Cd5SSe4 (No. 160) by Stillinger-Weber (force field) => softest optical mode frequency at q = 0 (negative if unstable) 42.43 1/cm
Ru2CoNi (Pmmm) by DFT (PBEsol) => softest optical mode frequency at q = 0 (negative if unstable) 137.0 1/cm
W3Mn (No. 166) by MACE-MPA-0 (machine-learned potential) => softest optical mode frequency at q = 0 (negative if unstable) 101.3 1/cm
ZnSiO3 (C2/m) by SevenNet-0 (machine-learned potential) => softest optical mode frequency at q = 0 (negative if unstable) 101.3 1/cm
InGaNSb (R3m) by MACE-MPA-0 (machine-learned potential) => softest optical mode frequency at q = 0 (negative if unstable) 59.69 1/cm
Cd2AsCl (P3m1) by PET-MAD-S 1.6 (machine-learned potential) => softest optical mode frequency at q = 0 (negative if unstable) 34.50 1/cm
Hf4CP4 (No. 139) by DFT (PBEsol) => softest optical mode frequency at q = 0 (negative if unstable) 13.93 1/cm
BiSbTe3 (No. 10) by PET-OMat-S+D3(BJ) (machine-learned potential) => softest optical mode frequency at q = 0 (negative if unstable) 37.31 1/cm
Co2PtAl (No. 47) by PET-OMat-S (machine-learned potential) => softest optical mode frequency at q = 0 (negative if unstable) 119.6 1/cm
WMoC (P21/c) by PET-MAD-S 1.6 (machine-learned potential) => softest optical mode frequency at q = 0 (negative if unstable) 96.28 1/cm
PdNi (No. 187) by MACE-MPA-0 (machine-learned potential) => softest optical mode frequency at q = 0 (negative if unstable) 110.7 1/cm
ZrSnSe4 (No. 74) by PET-MAD-S 1.6 (machine-learned potential) => softest optical mode frequency at q = 0 (negative if unstable) 36.57 1/cm
In2AlPSb2 (No. 8) by PET-OMAD-S (machine-learned potential) => softest optical mode frequency at q = 0 (negative if unstable) 46.38 1/cm
SnZnSe2 (No. 160) by DFT (LDA) => softest optical mode frequency at q = 0 (negative if unstable) 37.69 1/cm
NiRhCuAl (Pmm2) by MACE-MPA-0 (machine-learned potential) => softest optical mode frequency at q = 0 (negative if unstable) 116.5 1/cm
MnRhP4 (No. 10) by DFT (LDA) => softest optical mode frequency at q = 0 (negative if unstable) 191.2 1/cm
Pd4GeSi (No. 12) by PET-OMAD-S (machine-learned potential) (remark: doubtful) => softest optical mode frequency at q = 0 (negative if unstable) 92.78 1/cm
Zr3CN2 (No. 164) by DFT (PBEsol) => softest optical mode frequency at q = 0 (negative if unstable) 143.1 1/cm
TiCoCuAl (No. 99) by SevenNet-0 (machine-learned potential) => softest optical mode frequency at q = 0 (negative if unstable) 127.0 1/cm
In2CS (R3m) by DFT (PBE) => softest optical mode frequency at q = 0 (negative if unstable) 66.94 1/cm
KInS2 (No. 122) by PET-OMAD-S (machine-learned potential) => softest optical mode frequency at q = 0 (negative if unstable) 58.09 1/cm
CoAg (No. 187) by DFT (PBEsol) => softest optical mode frequency at q = 0 (negative if unstable) 98.25 1/cm
Hf2N2S (No. 194) by SevenNet-l3i5 (machine-learned potential) => softest optical mode frequency at q = 0 (negative if unstable) 45.59 1/cm
Cd5S2Se2Te (No. 119) by SevenNet-0 (machine-learned potential) => softest optical mode frequency at q = 0 (negative if unstable) 29.54 1/cm
Fe3Ni4 (C2/m) by SevenNet-0 (machine-learned potential) => softest optical mode frequency at q = 0 (negative if unstable) 85.27 1/cm
Co3Pd4 (No. 12) by EAM (force field) => softest optical mode frequency at q = 0 (negative if unstable) 90.86 1/cm
CoNiSe4 (No. 10) by DFT (PBEsol) => softest optical mode frequency at q = 0 (negative if unstable) 93.97 1/cm
LiBe2PbGe (No. 129) by PET-MAD-S 1.6 (machine-learned potential) => softest optical mode frequency at q = 0 (negative if unstable) 21.91 1/cm
HfTiGe2Si2 (No. 5) by PET-MAD-S 1.6 (machine-learned potential) => softest optical mode frequency at q = 0 (negative if unstable) 105.6 1/cm
HfTi2N3 (No. 71) by PET-OMAD-S (machine-learned potential) => softest optical mode frequency at q = 0 (negative if unstable) 166.5 1/cm
NbSiC2 (No. 186) by DFT (LDA) => softest optical mode frequency at q = 0 (negative if unstable) 66.97 1/cm
In2TeSe (No. 160) by r2SCAN+D3(BJ) => softest optical mode frequency at q = 0 (negative if unstable) 37.22 1/cm